{"formula": "SrPbSn2O6", "sg": "Imm2", "xc": "SCAN", "remark": "doubtful: it includes the strain energy of another functional's geometry", "formation energy from the elements [eV/atom]": -2.09}
{"formula": "Ca6ZrSe8", "sg": "Fm-3m", "xc": "LDA", "remark": "doubtful: it includes the strain energy of another functional's geometry", "formation energy from the elements [eV/atom]": -1.92}
{"formula": "MgZnSn2As4", "sg": "I-4", "xc": "HSE06", "formation energy from the elements [eV/atom]": -0.33}
{"formula": "Cs5AgI4", "sg": "I4/mmm", "xc": "PBEsol", "formation energy from the elements [eV/atom]": -1.31}
{"formula": "BaSrCa2Zn2Te6", "sg": "Amm2", "xc": "PBEsol+D3(BJ)", "remark": "doubtful: it includes the strain energy of another functional's geometry", "formation energy from the elements [eV/atom]": -1.20}
{"formula": "Ag2CuSiSSe3", "sg": "Cm", "xc": "PBEsol", "formation energy from the elements [eV/atom]": -0.23}
{"formula": "RbCsZn2As2", "sg": "P-3m1", "xc": "LDA", "formation energy from the elements [eV/atom]": -0.44}
{"formula": "Ta2V3", "sg": "Fmmm", "xc": "r2SCAN-L", "formation energy from the elements [eV/atom]": 0.05}
{"formula": "WRu3In2", "sg": "P4/mmm", "xc": "LAK", "remark": "doubtful: it includes the strain energy of another functional's geometry", "formation energy from the elements [eV/atom]": -0.03}
{"formula": "YCd2PO6", "sg": "R-3", "xc": "HSE06", "formation energy from the elements [eV/atom]": -2.04}
{"formula": "ZrNi2Si2", "sg": "I4/mmm", "xc": "HSE06", "remark": "doubtful: it includes the strain energy of another functional's geometry", "formation energy from the elements [eV/atom]": -0.88}
{"formula": "CdHgTe2", "sg": "Pmn2_1", "xc": "SCAN+rVV10", "formation energy from the elements [eV/atom]": -0.23}